Cd2MgSTe2 in Imm2, +3% (100) biaxial strain, out-of-plane dimension fixed / PBE+D3(BJ) / computed smallest direct gap 0.617 eV
WReS2Se2 in Pm, +3% biaxial strain in the (001) plane / PBE+D3(BJ) / volume 19.1 Å³/atom
Sr2HfNbO6 in Pmmm / LAK (remark: doubtful: it includes the strain energy of another functional's geometry) / formation energy -3.36 eV/atom
Mg2CuPAs in P3m1 / PET-OMAD-S (machine-learned potential) / bulk modulus 66 GPa